* tetragonal Ba2TiSnO6 (barium titanium tin oxide) (P4mm, No. 99): DFT (r2SCAN) mean atomic volume 13.6 A^3/atom
* rhombohedral Cd2ZnO3 (cadmium zinc oxide) (R3m, No. 160): DFT (r2SCAN) mean atomic volume 13.0 A^3/atom